MnPtNi$_{2}$ (Pmm2), +2% equibiaxial strain in (001)
functional: PBEsol
longest Mn bond length in the first coordination shell: 2.754 Å
out-of-plane strain normal to (001): -1.782 %

MnCoSb$_{4}$ (P2/m), uniaxial strain ε = +2% along [100]
functional: PBEsol
longest Mn bond length in the first coordination shell: 2.612 Å
⟨ε$_{⊥}$⟩: -0.820 %

Mn$_{2}$Fe$_{2}$N (Pmma)
functional: PBEsol
remark: doubtful
longest Mn bond length in the first coordination shell: 1.846 Å

SrHfMn$_{2}$Ga$_{10}$ (Pmmm), +2.4% equibiaxial strain in (001)
functional: LDA
longest Mn bond length in the first coordination shell: 2.489 Å
out-of-plane strain normal to (001): -1.459 %

MnBi$_{2}$Se$_{4}$ (C2/m), -0.5% equibiaxial strain in (001)
functional: PBEsol
longest Mn bond length in the first coordination shell: 2.714 Å
out-of-plane strain normal to (001): 0.518 %

MnFeGe$_{2}$ (P2$_{1}$), uniaxial strain ε = +1.6% along [100]
functional: PBE
longest Mn bond length in the first coordination shell: 2.928 Å
⟨ε$_{⊥}$⟩: -0.384 %

Cs2MnTe2 (Ibam), -1.5% uniaxial strain along [010]
functional: r2SCAN
longest Mn bond length in the first coordination shell: 2.782 Å
⟨ε$_{⊥}$⟩: 0.359 %

MnFeNi (Imm2), +2.4% equibiaxial strain in (001)
functional: PBEsol
remark: doubtful
longest Mn bond length in the first coordination shell: 2.476 Å
out-of-plane strain normal to (001): -1.477 %